Task: estimate the PBEsol result for antimony substituting for lead (site 2 of 2) in Pb3CdS4 in Pmmm (16.7% Sb substitution).
Answer: calculated E_gap (HOMO-LUMO) 0.000 eV

Q: What does rev-vdW-DF2 give for a neutral selenium vacancy (site 1 of 3) in Mo4SSe3Te4 in Pm (vs. pure elements, 24 atoms/cell)?
A: The defect formation energy is 3.24 eV.